{"formula": "terbium metaborate", "sg": "Pca2_1, No. 29", "xc": "r2SCAN meta-GGA", "incompressibility [GPa]": 154}
{"formula": "Cs2HgSiTe4", "sg": "C2/c", "xc": "r2SCAN+rVV10", "incompressibility [GPa]": 19}